Within DFT-r2SCAN, trigonal CdPb2Se3 (P-3m1, #164) (in the unit cell of MgPb2Se3) is found to have a softest optical mode frequency at q = 0 (negative if unstable) of 49.28 cm^-1.
hexagonal YRh (P6_3/mmc, #194) was studied in DFT-PBEsol, where its softest optical mode frequency at q = 0 (negative if unstable) equals 114.2 cm^-1, its phonon resistivity ρph perpendicular to c at T = 300 K equals 17.94 micro-ohm cm, its c-axis electron-phonon resistivity at 300 K equals 16.72 micro-ohm cm, its λep equals 0.204 and its electron mean free path at 300 K equals 11.87 nm.
tetragonal RbK2AgO2 (I4/mmm, #139) was studied in DFT-r2SCAN, where its softest optical mode frequency at q = 0 (negative if unstable) equals 58.77 cm^-1, its average lattice thermal conductivity at 300 K equals 1.461 W m⁻¹ K⁻¹, its basal-plane (⊥ c) lattice thermal conductivity at T = 300 K equals 1.304 W m⁻¹ K⁻¹, its phonon thermal conductivity along the c-axis at 300 K equals 1.775 W m⁻¹ K⁻¹ and its average κL at 300 K (isotopically pure) equals 1.466 W m⁻¹ K⁻¹.
Within DFT-HSE06, cubic Hf4CB3 (Pm-3m, #221) is found to have a softest optical mode frequency at q = 0 (negative if unstable) of 131.5 cm^-1.
trigonal NaFeO6I (P312, #149) was studied in DFT-r2SCAN, where its softest optical mode frequency at q = 0 (negative if unstable) equals 155.1 cm^-1.
Within DFT (LDA), tetragonal Rb2SeBr4 (I4/mmm, #139) is found to have a softest optical mode frequency at q = 0 (negative if unstable) of 22.04 cm^-1.
Within DFT-PBEsol, Sr2ThLi2Se5 (C2/m) is found to have a softest optical mode frequency at q = 0 (negative if unstable) of 56.97 cm^-1, a mean high-frequency relative permittivity of 6.307 and a directionally averaged long-wavelength refractive index of 2.511.
Within HSE03, cubic Zr3InC (Pm-3m, #221) is found to have a softest optical mode frequency at q = 0 (negative if unstable) of 132.9 cm^-1.
Within DFT-r2SCAN, Ga4C3 (R-3m) (-1.6% biaxial strain in the (0001) plane) is found to have a softest optical mode frequency at q = 0 (negative if unstable) of 101.8 cm^-1.
Ag3AsS2Te2 (C2) (on the lattice of Ag3SbS2Te2) was studied in DFT-r2SCAN, where its softest optical mode frequency at q = 0 (negative if unstable) equals 25.07 cm^-1.
monoclinic CsKSn2O3 (C2, #5) (in the unit cell of CsKPb2O3) was studied in DFT-PBEsol, where its softest optical mode frequency at q = 0 (negative if unstable) equals 39.45 cm^-1, its mean high-frequency relative permittivity equals 4.714 and its directionally averaged long-wavelength refractive index equals 2.171.
Within DFT-PBEsol, tetragonal ZrPtPd2 (P4/mmm, #123) is found to have a softest optical mode frequency at q = 0 (negative if unstable) of 132.0 cm^-1.
Within DFT-r2SCAN, monoclinic strontium metavanadate (C2/m, #12) (biaxial ε∥ = +2.4%, (010) plane) is found to have a softest optical mode frequency at q = 0 (negative if unstable) of 76.46 cm^-1, a mean high-frequency relative permittivity of 4.270 and a directionally averaged long-wavelength refractive index of 2.066.
Within DFT-PBEsol, orthorhombic InGa4P5 (Imm2, #44) is found to have a softest optical mode frequency at q = 0 (negative if unstable) of 65.95 cm^-1, a mean high-frequency relative permittivity of 10.85, an average lattice thermal conductivity at 300 K of 40.49 W m⁻¹ K⁻¹, an average κL at 300 K (isotopically pure) of 42.25 W m⁻¹ K⁻¹ and a directionally averaged long-wavelength refractive index of 3.295.
CaHfPt2Sn (I-4m2) was studied in PET-OMat-S (machine-learned potential), where its softest optical mode frequency at q = 0 (negative if unstable) equals 78.75 cm^-1.
monoclinic K2MgZnSTe2 (Cm, #8) was studied in DFT-PBEsol, where its softest optical mode frequency at q = 0 (negative if unstable) equals 57.00 cm^-1, its mean high-frequency relative permittivity equals 5.197 and its directionally averaged long-wavelength refractive index equals 2.280.